orthorhombic Zr3Nb3Ir2 (space group Pmm2, #25) by PBEsol => bulk modulus K 193 GPa
rhombohedral Hf2Mn3Fe (space group R-3m, #166) by PET-OMat-S (machine-learned potential) => bulk modulus K 148 GPa
orthorhombic ordered InP0.5As0.25Sb0.25 (space group Pmm2, #25) by PBEsol => bulk modulus K 56 GPa
tetragonal Mg4Pt3In (space group P4/mmm, #123) by PET-OMat-S (machine-learned potential) => bulk modulus K 96 GPa
Sr2CaB6O12 (space group R-3) by MACE-MPA-0 (machine-learned potential) => bulk modulus K 57 GPa
LuNb2Al4 (space group I4/mmm) by MACE-MPA-0 (machine-learned potential) => bulk modulus K 123 GPa
rhombohedral disilicon hexaiodide (space group R-3, #148) by rev-vdW-DF2 => bulk modulus K 8 GPa
triclinic VTaS4 (space group P-1, #2) by MACE-MPA-0 (machine-learned potential) => bulk modulus K 57 GPa
orthorhombic silicon monotelluride (space group Cmc21, #36), initialized in the P21 phase by rev-vdW-DF2 => bulk modulus K 28 GPa
rhombohedral BaGa2HfO6 (space group R-3, #148) by r²SCAN => bulk modulus K 111 GPa
trigonal Pb5CdSe3Te3 (space group P3m1, #156) by MACE-MPA-0 (machine-learned potential) => bulk modulus K 43 GPa
hexagonal ordered AlTe0.5Se0.5 (space group P63mc, #186) by PET-MAD-S 1.6+D3(BJ) (machine-learned potential) => bulk modulus K 26 GPa
rhombohedral magnesium germanium nitride (space group R-3m, #166) by PBEsol => bulk modulus K 198 GPa
Mn5Ni (space group Amm2) by SevenNet-0 (machine-learned potential) => bulk modulus K 191 GPa
InGaAlP3 (space group I4mm) by PET-MAD-S 1.6 (machine-learned potential) => bulk modulus K 81 GPa
CuSnSb (space group P3m1) by PBEsol => bulk modulus K 49 GPa
tetragonal PdPt2Al (space group P4/mmm, #123) by EAM (force field) => bulk modulus K 229 GPa
rhombohedral Ta3WC3 (space group R3m, #160) by MACE-MPA-0 (machine-learned potential) => bulk modulus K 297 GPa
cubic BaWSe3 (space group Pm-3m, #221) by PET-OMat-S (machine-learned potential) => bulk modulus K 70 GPa
orthorhombic AuS2Br (space group C2221, #20) by PET-OMat-S+D3(BJ) (machine-learned potential) => bulk modulus K 18 GPa
rhombohedral Al5N4As (space group R-3m, #166) by PBEsol => bulk modulus K 164 GPa
Cu2In2Se2TeS (space group P1) by PET-OMAD-S (machine-learned potential) => bulk modulus K 59 GPa
hexagonal Hf3S (space group P6322, #182) by PBEsol => bulk modulus K 134 GPa
La2PAs (space group Fd-3m) by PET-OMat-S (machine-learned potential) => bulk modulus K 68 GPa